{"compound": "MoO₂(CH₃)F/Mo(110) adsorption system", "method": "RPBE//rev-vdW-DF2", "remark": "the same calculation in rev-vdW-DF2 missed its lab check", "energy of formation from Mo(s), CH₄(g), HF(g), H₂O(g) and H₂(g) [eV]": -1.51}
{"compound": "the reaction TiF4(g) + 5/2 [AlI3]2(g) + 7/2 H2(g) → TiAl(s) + 4 AlFI2(g) + 7 HI(g)", "method": "r2SCAN+rVV10//rev-vdW-DF2", "remark": "this method missed its lab check, putting depositions too far uphill", "ΔE_elec of reaction [eV]": 9.45, "Gibbs free energy of reaction at 200 °C and 1 bar partial pressure of each gas [eV]": 5.96, "Gibbs free energy of reaction at 300 °C and 1 bar partial pressure of each gas [eV]": 5.30, "Gibbs free energy of reaction at 400 °C and 1 bar partial pressure of each gas [eV]": 4.66}